Calculated properties

With rev-vdW-DF2, we obtain for atomic boron occupying a subsurface interstice of the stepped Ir(211) facet (1.4 B atoms/nm², lowest-energy site within 2.15 Å below the surface) a ν_min(B) (lowest of 3 modes, fixed host) of 389 cm^-1, a middle of the three vibrational frequencies of B (host atoms fixed) of 438 cm^-1 and a B local vibrational mode (LVM) frequency, highest of three, host frozen of 707 cm^-1.